With r2SCAN, we obtain for the (100) surface of Hf2TaNbC4 (#119) a work function of 3.33 eV.

Calculations on the (001) surface of Hf4TiN5 (#87) with r2SCAN yield a work function of 2.20 eV.

With r2SCAN, we obtain for the (211) surface of LiCuAl (#74) a work function of 4.19 eV.

Calculations on the (401) surface of PdPbSn (#64) with r2SCAN yield a work function of 4.15 eV.

With r²SCAN+rVV10, we obtain for the (170) surface of NaPtGa2 (#63) a work function of 3.39 eV.

Calculations on the (100) surface of Ta6Mo5Pt (Immm) with r2SCAN yield a work function of 4.67 eV.

Calculations on the (121) surface of ErRh3Be2 (#74) with PBEsol yield a work function of 4.39 eV.

Calculations on the (101) surface of OsIr2 (#71) with r²SCAN+rVV10 yield a work function of 5.56 eV.

With r2SCAN, we obtain for the (0001) surface of HgHf2Zr2N3 (P63/mmc) a work function of 4.03 eV.

With r²SCAN+rVV10, we obtain for the (001) surface of Hf3Te2 (#139) a work function of 4.09 eV.

Calculations on the (111) surface of Pt3AgSn6 (I4/mmm) with r2SCAN yield a work function of 4.31 eV.

Calculations on the (213) surface of MnIrGa2 (#139) with r2SCAN yield a work function of 4.29 eV.

Calculations on the (001) surface of Ti4WSi5As5 (#85) with r2SCAN yield a work function of 5.07 eV.

Calculations on the (116) surface of LaIr2Si (I41/amd) with r2SCAN yield a work function of 3.92 eV.

Calculations on the (110) surface of ErNi2B2 (C2/c) (no spin) with r2SCAN yield a work function of 2.86 eV.

Experiment gives Nb3B4 (Immm) a work function of 3.89 eV (298 K). With r2SCAN, we obtain for the (017) surface of Nb3B4 (#71) a work function of 4.06 eV.

With r2SCAN, we obtain for the (201) surface of RhPd3In3Ga (P4/nmm) a work function of 4.55 eV.

With r2SCAN, we obtain for the (10-10) surface of ScTaN2 (#194) a work function of 3.36 eV.

With r2SCAN, we obtain for the (112) surface of ThCu2Ge2 (#139) a work function of 4.31 eV.

With r2SCAN, we obtain for the (11-2) surface of MgHf4N2S4 (P2/m) a work function of 3.39 eV.

Calculations on the (11-1) surface of Zr10C9 (C2/c) with r2SCAN yield a work function of 2.72 eV.

With r2SCAN, we obtain for the (001) surface of TbMoSi (#59) a work function of 2.70 eV.

Calculations on the (001) surface of KIr2O4 (#11) with r2SCAN yield a work function of 1.09 eV.

Calculations on the (301) surface of Ti2TcSi2 (#127) with r2SCAN yield a work function of 4.38 eV.

Calculations on the (101) surface of Zr5Pd5Cu2Au8 (#13) with r2SCAN yield a work function of 4.55 eV.

With r2SCAN, we obtain for the (010) surface of Sc3Sb2Se (#71) a work function of 3.54 eV.

Calculations on the (111) surface of Ta4WGe3 (#140) with r2SCAN yield a work function of 4.33 eV.

With r2SCAN, we obtain for the (010) surface of SrSn (Cmcm) a work function of 2.01 eV.

Calculations on the (10-11) surface of RuIr2B2 (#194) with r2SCAN yield a work function of 5.15 eV.

Calculations on the (01-13) surface of Ti2TaC2N (#164) with r2SCAN yield a work function of 3.63 eV.

Calculations on the (111) surface of BaNi2P4 (Fddd) (no spin) with r2SCAN yield a work function of 3.02 eV.

With r2SCAN, we obtain for the (331) surface of NiPtBe2 (#225) (spin polarisation off) a work function of 4.99 eV.